Computed values

r²SCAN gives La2Pd3Ga (space group Fmmm) a mean Bader charge (La) of 1.55 e, a mean Bader charge (Pd) of -0.99 e and a mean Bader charge (Ga) of -0.12 e.
r²SCAN predicts that Ir1 Mg1 Rh1 Ta1 (space group I-4m2, no. 119) has a mean Bader charge (Mg) of 1.61 e, a mean Bader charge (Ta) of 1.47 e, a mean Bader charge (Rh) of -1.19 e and a mean Bader charge (Ir) of -1.89 e.
r²SCAN gives Cu1 In1 S1 Se1 (space group R3m, no. 160) a mean Bader charge (Cu) of 0.44 e, a mean Bader charge (In) of 1.18 e, a mean Bader charge (Se) of -0.71 e and a mean Bader charge (S) of -0.91 e.
r²SCAN+rVV10 gives Rb4GeBr6 (space group R-3c) a mean Bader charge (Rb) of 0.84 e, a mean Bader charge (Ge) of 0.98 e and a mean Bader charge (Br) of -0.73 e.